Computed values

r2SCAN+rVV10 gives the reaction Ru(cymene)(chd) → Ru(cymene)* + chd* (Ru(cymene)(chd) = (1,3-cyclohexadiene)(p-cymene)ruthenium) at a full inhibitor layer of acetylacetone (enol) (bound by Hacac → C5H7O2* + ½ H2; 3.4 per nm²) on clean TiN(100) surface (1.78 nm² cell) (remark: not checked against measurements; a surface atom is drawn up, over an unknown barrier; from a constrained structure, not a true saddle; its electronic state is in doubt) an activation barrier from the adsorbed state of 7.08 eV. optB88-vdW//r2SCAN+rVV10 gives the reaction O-H* + SiMe3(NMe2) → O-SiMe3* + HNMe2 (SiMe3(NMe2) = (dimethylamino)trimethylsilane) on aminated (001) surface of monoclinic HfO<sub>2</sub> with bridging NH<sub>2</sub> and OH densities of 3.8 and 3.8 nm⁻², respectively (1.06 nm² cell) (remark: r2SCAN+rVV10 missed its lab check on barriers; an approximate top, which may be no true saddle; the slab has a lower form) an activation barrier from the adsorbed state of 1.83 eV and a saddle-point energy relative to the isolated reactants of 1.01 eV.